DFT results

Crystal & System & Functional & Remark & Result \\
\hline
acetylacetone (enol) adsorbed on Ir(111), with a quarter layer of O in fcc hollows (2×2) & coverage 0.98 per nm², intact & rev-vdW-DF2 & not checked against measurements; a bond of the surface opens & adsorption energy, defined as E(adsorbate/surface) − E(surface) − E(free adsorbate) -1.34 eV \\
Mo(110) with adsorbed SiHCl$_3$ & - & optB88-vdW//rev-vdW-DF2 & the same calculation in rev-vdW-DF2 missed its lab check; some starts fell apart, so it may be short-lived & energy of adsorption (negative = exothermic) -0.66 eV; formation energy E$_f$ with respect to gaseous HCl, SiH$_4$ and H$_2$ -3.16 eV \\
aniline adsorbed on Si0.5Ge0.5(100), with OH on each dimer's Si and H on its Ge, on alternate sides of the row & non-dissociative adsorption, θ = 0.82 nm⁻² & rev-vdW-DF2//r2SCAN+rVV10 & not checked against measurements; one random arrangement of the alloy & adsorption energy, defined as E(adsorbate/surface) − E(surface) − E(free adsorbate) -0.72 eV \\
adsorbed COF$_2$ on bare Cu(111) & non-dissociative adsorption, θ = 1.14 nm⁻² & vdW-DF2 & the same calculation in r2SCAN+rVV10 missed its lab check & adsorption energy, defined as E(adsorbate/surface) − E(surface) − E(free adsorbate) -0.18 eV \\
AlCl3 bound to hydroxylated monoclinic HfO2(-111), areal OH densities: terminal 2.3/nm², bridging 2.3/nm² & molecularly adsorbed at 0.76 per nm² & r2SCAN+rVV10 & not checked against measurements; counts from the monomer, though the vapour can be largely dimers & adsorption energy, defined as E(adsorbate/surface) − E(surface) − E(free adsorbate) -3.42 eV \\
SiH2Cl2 adsorbed on Si(100)-(2×1), with one Cl on each dimer atom & coverage 0.85 per nm², intact & CCSD(T)-corrected RPA+rSE//r2SCAN+rVV10 & not checked against measurements & adsorption energy, defined as E(adsorbate/surface) − E(surface) − E(free adsorbate) -0.24 eV \\
adsorbed MoOCl$_4$ on amorphous SiO$_2$ at an OH coverage of 4.1 groups per nm² & non-dissociative adsorption, θ = 0.69 nm⁻² & r2SCAN+rVV10 & this method missed its lab check; one small patch, and a learned potential made the glass; the surface is metastable, as it has a lower form & adsorption energy, defined as E(adsorbate/surface) − E(surface) − E(free adsorbate) -0.96 eV \\
Ru(EtCp)2 adsorbed on diamond(100)-(2×1), with one H on each dimer atom & non-dissociative adsorption, θ = 0.99 nm⁻² & HSE06-D3//r2SCAN+rVV10 & not checked against measurements & adsorption energy, defined as E(adsorbate/surface) − E(surface) − E(free adsorbate) -0.81 eV \\
HCHO adsorbed on Ru(0001) precovered with 1 ML H in fcc hollows & non-dissociative adsorption, θ = 0.99 nm⁻² & rev-vdW-DF2 & not checked against measurements; at best metastable, as a reacted form is lower in r2SCAN+rVV10 & adsorption energy, defined as E(adsorbate/surface) − E(surface) − E(free adsorbate) -0.19 eV \\
Ti(N(CH3)2)4 adsorbed on Si-terminated TiSi(210) (axes b < c < a) & - & r2SCAN+rVV10//rev-vdW-DF2 & the same calculation in rev-vdW-DF2 missed its lab check; some starts fell apart, so it may be short-lived & energy of adsorption (negative = exothermic) -2.05 eV; E$_{form}$ using solid Ti and CH$_4$, NH$_3$ and H$_2$ gases as references 4.63 eV \\
[AlMe2(OiPr)]2 adsorbed on hydroxylated α-Al2O3(0001), with 15.3 bridging OH per nm² & non-dissociative adsorption, θ = 0.73 nm⁻² & RPBE-D3//r2SCAN+rVV10 & not checked against measurements & adsorption energy, defined as E(adsorbate/surface) − E(surface) − E(free adsorbate) -0.98 eV \\
chlorine atom bound to the bare rhenium(0001) surface & 0.95/nm² coverage & rev-vdW-DF2 & the same calculation in r2SCAN+rVV10 missed its lab check & adsorption energy, defined as E(adsorbate/surface) − E(surface) − E(free adsorbate) -3.97 eV; adsorption energy relative to ½ Cl$_2$ -2.55 eV \\
Si$_2$H$_6$ adsorbed on the Si-terminated CoSi$_2$(111) surface precovered with 16.1 Si atoms/nm² & supercell area of 1.12 nm² & optB88-vdW//rev-vdW-DF2 & the same calculation in rev-vdW-DF2 missed its lab check on clean surfaces & energy of adsorption (negative = exothermic) -0.42 eV; change in adsorption energy relative to the clean surface (positive = weaker binding) 0.01 eV \\
Ni(acac)2 adsorbed on Al/Ni-terminated NiAl(110) precovered with 1.2 acac per nm² & 1.64 nm² cell, acac: acetylacetonate & rev-vdW-DF2 & this method missed its lab check on clean surfaces & energy of adsorption (negative = exothermic) -1.72 eV; change in adsorption energy relative to the clean surface (positive = weaker binding) 0.05 eV \\
aniline adsorbed on β-Si3N4(0001) with 6.0 F and 6.0 NH per nm² & non-dissociative adsorption, θ = 0.67 nm⁻² & HSE06-D3//r2SCAN+rVV10 & not checked against measurements & adsorption energy, defined as E(adsorbate/surface) − E(surface) − E(free adsorbate) -0.70 eV \\
CH$_3$I adsorbed on C49 TiSi$_2$(021) with Si termination (a < c < b setting) & - & rev-vdW-DF2 & this method missed its lab check & energy of adsorption (negative = exothermic) -0.55 eV; formation energy E$_f$ with respect to gaseous CH$_4$, HI and H$_2$ 0.11 eV \\